According to HSE, Ag6SeO6 [R-3] (+2% biaxial strain in the (11-20) plane, other dimensions held) has a computed direct band gap of 1.364 eV, a total energy per atom referenced to zero strain of 3.511 meV atom⁻¹ and an average in-plane stress (σxx + σyy)/2 (tensile > 0) of 2.265 GPa.